Calculated properties

crystal  symmetry  system  functional  remark  result
BaSnO3 (barium metastannate)  Pm-3m, no. 221  (110) face, cubic perovskite structure, 17.5 Å slab, relaxed in the 1×1 cell, a cut that shares one atomic plane's atoms between the two sides, with O outermost on both sides, for the O atom 1.17 Å below the outermost atom  DFT-r2SCAN  may depend on the slab's thickness  outward relaxation relative to the bulk-terminated position 0.01 Å; lateral displacement relative to the bulk-terminated position 0.27 Å; QTAIM atomic charge -1.35 e; closest O-Sn contact 2.094 Å
RuAl  Pm-3m  kink in the step along [1-11] on the (110) surface, unreconstructed, from the vicinal (10 7 -2) surface with kinks 12.0 Å apart and terraces 8.9 Å wide, the sort of kink that has 0.5 more Al atoms than the crystal and its terraces would have, mean over the Ru atoms with 12 neighbours within 3.09 Å  DFT-PBEsol  -  z − z_bulk (z along the outward normal of the vicinal surface) 0.11 Å; average bond length change relative to bulk 0.3 %; centroid of the occupied d-projected DOS with respect to E_F -2.08 eV